Simulation summary

Re2SSe3, sheet | LDA | computed band gap: 0.00 eV